DFT results

A neutral missing La atom (next to 8 Cu and 4 Ge) in orthorhombic Cu3La2Ge [Fmmm] (36-atom host supercell) was studied in r2SCAN, where its mean outward shift of the defect site's first shell of neighbours equals -0.015 Å and its largest shift of a host atom equals 0.097 Å. Within r2SCAN, a neutral Cl vacancy (site 5 of 5) in La2Cl5At [Pm] (32-atom cell) is found to have a mean outward shift of the defect site's first shell of neighbours of -0.008 Å and a largest shift of a host atom of 0.217 Å. Within r2SCAN, a neutral missing Mg atom (next to 4 Ga and 8 Mg) in monoclinic GaIn2Mg5 [C2/m] (32-atom host supercell) is found to have a mean outward shift of the defect site's first shell of neighbours of -0.053 Å and a largest shift of a host atom of 0.170 Å. Within r2SCAN, neutral antisite Ni on the Al sublattice (next to 11 Al and 1 Ni) in tetragonal Al8Ni [I4/mmm] (27-atom host supercell) is found to have a mean outward shift of the defect site's first shell of neighbours of -0.048 Å and a largest shift of a host atom of 0.154 Å. A neutral missing Ga atom in hexagonal Ga2Rh3La [P6/mmm] (36-atom host supercell) was studied in r2SCAN, where its mean outward shift of the defect site's first shell of neighbours equals -0.063 Å and its largest shift of a host atom equals 0.222 Å. Neutral antisite Sn on the S sublattice in cubic Sn2Pd3S2 [I2_13] (28-atom host supercell) was studied in r2SCAN, where its mean outward shift of the defect site's first shell of neighbours equals -0.021 Å and its largest shift of a host atom equals 0.313 Å. Neutral antisite Ag on the Al sublattice (site 3 of 4) in tetragonal Al7Ag [P4/mmm] (32-atom host supercell) was studied in r2SCAN, where its mean outward shift of the defect site's first shell of neighbours equals 0.009 Å and its largest shift of a host atom equals 0.019 Å. Within r2SCAN, a neutral missing Sn atom (site 3 of 3) in tetragonal Sn4InPd3Sr2 [P-4m2] (30-atom host supercell) is found to have a mean outward shift of the defect site's first shell of neighbours of -0.214 Å and a largest shift of a host atom of 0.755 Å.